Computed values

An atomically thin sheet of SnZnSe₂ (two layers, turned 180°, Se over Se) was studied in PBE+D3(BJ), where its a equals 3.991 Å, its ⟨d_NN⟩ equals 2.562 Å, its vertical height h between the lowest and highest atoms equals 13.42 Å and its distance between the centres of the two layers equals 8.525 Å.

Within r²SCAN, BaPbSn₂O₆ [P4/mmm, #123] is found to have an a of 4.110 Å, a lattice parameter c of 8.211 Å, a density ρ of 8.118 g/cm3, a ⟨d_NN⟩ of 2.219 Å and an average distance d_avg from Sn to the 6 nearest atoms of 2.054 Å.

Within PBEsol, InB2P2As [I-4m2] is found to have an a of 3.488 Å, a lattice parameter c of 15.90 Å, a density ρ of 4.693 g/cm3, a ⟨d_NN⟩ of 2.115 Å and an average distance d_avg from In to the 4 nearest atoms of 2.472 Å.

An atomically thin sheet of tungsten ditelluride (WTe₂) (two layers, parallel, Te over W) was studied in rev-vdW-DF2, where its a equals 3.539 Å, its ⟨d_NN⟩ equals 2.733 Å, its vertical height h between the lowest and highest atoms equals 10.80 Å and its distance between the centres of the two layers equals 7.167 Å.

TaNb5N6 [P-62m] was studied in r²SCAN, where its a equals 5.138 Å, its lattice parameter c equals 5.592 Å, its density ρ equals 9.474 g/cm3, its ⟨d_NN⟩ equals 2.203 Å and its average distance d_avg from N to the 6 nearest atoms equals 2.211 Å.

Within PBE+D3(BJ), a sheet of GeScSbSe4 (two layers, parallel, Se over Se) is found to have an a of 3.864 Å, a ⟨d_NN⟩ of 2.673 Å, a vertical height h between the lowest and highest atoms of 23.33 Å and a distance between the centres of the two layers of 13.42 Å.

Within PBE+D3(BJ), an atomically thin sheet of HfSTe (two layers, parallel, Te over S) is found to have an a of 3.747 Å, a ⟨d_NN⟩ of 2.649 Å, a vertical height h between the lowest and highest atoms of 10.10 Å and a distance between the centres of the two layers of 6.875 Å.

HfZrN₂ [P6̄m2, #187] was studied in PBEsol, where its a equals 3.142 Å, its lattice parameter c equals 5.413 Å, its density ρ equals 10.69 g/cm3, its ⟨d_NN⟩ equals 2.256 Å and its average distance d_avg from Hf to the 6 nearest atoms equals 2.250 Å.

A sheet of Bi2SeTe2 was studied in PBE+D3(BJ), where its a equals 4.262 Å, its ⟨d_NN⟩ equals 3.047 Å and its vertical height h between the lowest and highest atoms equals 7.271 Å.

Sb3AlAs4 [Pmm2] was studied in PBE, where its a equals 4.063 Å, its lattice parameter b equals 11.28 Å, its lattice parameter c equals 4.434 Å, its density ρ equals 5.655 g/cm3, its ⟨d_NN⟩ equals 2.649 Å and its average distance d_avg from As to the 3 nearest atoms equals 2.696 Å.

Within rVV10, a sheet of PbGeSe2Te (two layers, parallel, Se over Te) is found to have an a of 4.002 Å, a ⟨d_NN⟩ of 2.832 Å, a vertical height h between the lowest and highest atoms of 17.69 Å and a distance between the centres of the two layers of 9.990 Å.

Within PBE+D3(BJ), an atomically thin sheet of NbOS (two layers, turned 180°, O over Nb) is found to have an a of 3.132 Å, a ⟨d_NN⟩ of 2.214 Å, a vertical height h between the lowest and highest atoms of 8.183 Å and a distance between the centres of the two layers of 5.461 Å.

Within PBE+D3(BJ), an atomically thin sheet of tin diselenide (SnSe₂) (two layers, parallel, Se over Sn) is found to have an a of 3.829 Å, a ⟨d_NN⟩ of 2.728 Å, a vertical height h between the lowest and highest atoms of 9.437 Å and a distance between the centres of the two layers of 6.240 Å.

Within PBE+D3(BJ), an atomically thin sheet of germanium diselenide (GeSe₂) (two layers, turned 180°, Se over a deeper Se) is found to have an a of 3.589 Å, a ⟨d_NN⟩ of 2.568 Å, a vertical height h between the lowest and highest atoms of 8.937 Å and a distance between the centres of the two layers of 5.902 Å.

NbWAlC [P6₃mc, #186] was studied in r²SCAN, where its a equals 3.050 Å, its lattice parameter c equals 13.71 Å, its density ρ equals 9.489 g/cm3, its ⟨d_NN⟩ equals 2.300 Å and its average distance d_avg from Nb to the 3 nearest atoms equals 2.182 Å.

Within PBE+D3(BJ), an atomically thin sheet of zirconium ditelluride (ZrTe₂) (two layers, parallel, Te over Zr) is found to have an a of 3.881 Å, a ⟨d_NN⟩ of 2.894 Å, a vertical height h between the lowest and highest atoms of 10.56 Å and a distance between the centres of the two layers of 6.888 Å.

Within r²SCAN, AuCu3-type ThSn₃ is found to have an a of 4.742 Å, a density ρ of 9.157 g/cm3, a ⟨d_NN⟩ of 3.353 Å and an average distance d_avg from Sn to the 12 nearest atoms of 3.353 Å. In the lab, ThSn3 (Pm-3m) shows a = 4.718 Å (L12, 298 K, X-ray powder diffraction) and a density of 9.3 g/cm³ (L12, 298 K, X-ray powder diffraction).

InGaN₂ [P3m1, #156] was studied in PBEsol, where its a equals 3.351 Å, its lattice parameter c equals 5.493 Å, its density ρ equals 6.609 g/cm3, its ⟨d_NN⟩ equals 1.993 Å and its average distance d_avg from Ga to the 4 nearest atoms equals 1.998 Å.

Within PBE+D3(BJ), an atomically thin sheet of Bi₂SSe₂ (two layers, turned 180°, Se over Bi) is found to have an a of 4.075 Å, a ⟨d_NN⟩ of 2.873 Å, a vertical height h between the lowest and highest atoms of 16.39 Å and a distance between the centres of the two layers of 9.541 Å.

Within PBE+D3(BJ), an atomically thin sheet of Bi₃N₄ (two layers, parallel, N over Bi) is found to have an a of 3.569 Å, a ⟨d_NN⟩ of 2.323 Å, a vertical height h between the lowest and highest atoms of 17.64 Å and a distance between the centres of the two layers of 9.717 Å.

Within PBE+D3(BJ), an atomically thin sheet of InSbTe₃ is found to have an a of 4.250 Å, a ⟨d_NN⟩ of 2.975 Å and a vertical height h between the lowest and highest atoms of 7.133 Å.

Within PBE+D3(BJ), an atomically thin sheet of gallium selenide (GaSe) (two layers, turned 180°, Se over Se) is found to have an a of 3.767 Å, a ⟨d_NN⟩ of 2.460 Å, a vertical height h between the lowest and highest atoms of 13.40 Å and a distance between the centres of the two layers of 8.591 Å.

A sheet of HfSeTe (two layers, parallel, Te over Te) was studied in PBE+D3(BJ), where its a equals 3.803 Å, its ⟨d_NN⟩ equals 2.737 Å, its vertical height h between the lowest and highest atoms equals 9.774 Å and its distance between the centres of the two layers equals 6.394 Å.

An atomically thin sheet of magnesium iodide (MgI₂) (two layers, turned 180°, I over I) was studied in PBE+D3(BJ), where its a equals 4.121 Å, its ⟨d_NN⟩ equals 2.914 Å, its vertical height h between the lowest and highest atoms equals 10.88 Å and its distance between the centres of the two layers equals 7.518 Å.